According to r²SCAN, Li47TcO23N [Pm] has a theoretical density of 2.37 g/cm^3 and a cohesive energy of the solid of 3.83 eV per atom. According to an optimally tuned hybrid (PBE-based, with a spin-orbit correction), Zn2TeS [I-42d] has a calculated optimally tuned hybrid-functional separation between the lowest direct gap and the fundamental gap of 0.00 eV. According to r²SCAN, Cs3SbO4 [Pnma] has a modulus of rigidity of 11 GPa and an E-modulus of 30 GPa. At the r²SCAN level, Nb2VC2 [C2/m] shows a calculated band gap of 0.00 eV. At the B3LYP level, Cu16Al16GeTe15S16 [P1] shows a calculated band gap of 1.56 eV. At the r²SCAN level, D019 YAl3 shows a theoretical density of 3.60 g/cm^3, a formation energy with respect to competing phases of -27 meV atom⁻¹, a cohesive energy of the solid of 4.20 eV per atom and a N(EF) of 0.34 per eV per atom. Experiment gives YAl3 (phase not stated) a density of 3.613 g/cm³ (X-ray density). At the r2SCAN+rVV10 level, HgZn2Si8P2 [P-3m1] shows a calculated band gap of 0.28 eV. According to r2SCAN+rVV10, CaPbS2 [I41/amd] has a volume of 24.7 A^3/atom. At the r²SCAN level, Heusler LaCu2In shows a net spin moment of 0.00 Bohr magnetons per atom. At the r2SCAN+rVV10 level, NiO2 [Pnma] shows a volume of 9.2 A^3/atom. At the r²SCAN level, the CoRuPd(0001) surface [R-3m] (remark: on (0001), next to Pd) shows a r2SCAN activation energy for H2O dissociation from the gas phase of 1.10 eV, a r2SCAN H2O* dissociation barrier of 1.40 eV, a r2SCAN transition-state energy for H2O dissociation of 1.10 eV and an energy of dissociatively adsorbed H2O with adjacent fragments, using the r²SCAN functional of 0.44 eV. At the G₀W₀@r2SCAN, with the vacuum from r2SCAN level, the Y3ScO6(21-34) surface [R-3] (remark: about 0.3 eV less on a face of like energy) shows an ionisation potential of the most stable crystal face from one-shot GW of 6.81 eV and an E_vac − E_CBM (G0W0, most stable face) of 0.00 eV. According to HSE, TaW3TcO15 [P21] has a calculated band gap of 1.75 eV. According to GGA-PBEsol, Ti2TaNbC4 [I-4m2] has a net spin moment of 0.00 Bohr magnetons per atom. According to r²SCAN, the Ca2CrN3(010) surface [C2/c] has a r2SCAN-calculated energy of nondissociative adsorption of NH3 of -0.82 eV. At the r²SCAN level, Ta7Ru16Al9 [Fm-3m] shows a volume of 14.4 A^3/atom. According to r²SCAN, MgZr3N4 [Pm-3m] (face: (5 1 1)) has a Wulff-averaged surface energy of 1.51 J/m², a surface area fraction of the dominant form on the equilibrium crystal shape of 100 %, an equilibrium morphology flatness of 1, an elongation of the Wulff polyhedron of 1, a sphericity of the Wulff shape of 0.81 and a formation energy ΔEf for a 5 nm crystallite of -1.649 eV per atom. According to HSE, CsSi [I41/acd] has a calculated direct band gap of 1.71 eV and a calculated band gap with SOC of 1.71 eV. At the r²SCAN level, Sr6ScAl(BO3)6 [R-3] shows a modulus of rigidity of 55 GPa and an E-modulus of 139 GPa. According to r²SCAN, Fe10CoZn [P4/mmm] has a net spin moment of 2.36 Bohr magnetons per atom. According to r²SCAN, PbCdO3·H2O [Amm2] has a formation enthalpy of -1.07 eV per atom. At the r²SCAN level, the Ta9Au2(001) surface [P4/nmm] (slab: large) shows an E_ads of CO (r2SCAN) of -0.87 eV. According to r²SCAN, Mg3Pt3Au2B [P-62m] has a modulus of rigidity of 42 GPa and an E-modulus of 115 GPa. According to r²SCAN, Re3RuO [P-3m1] has a volume of 13.6 A^3/atom.